Calculated properties

## La5YAl2C2 (I4/mmm)
PET-OMat-S (machine-learned potential) results
remark: doubtful: the cell and its end members may not have kept one structure
formation energy referenced to the Pm3̄m phases of Y₃AlC and La₃AlC: 15.89 meV/atom

## AlY₂LaC (P4/mmm, No. 123)
SCAN+rVV10 results
remark: doubtful: it includes the strain energy of another functional's geometry
formation energy referenced to the Pm3̄m phases of Y₃AlC and La₃AlC: 42.38 meV/atom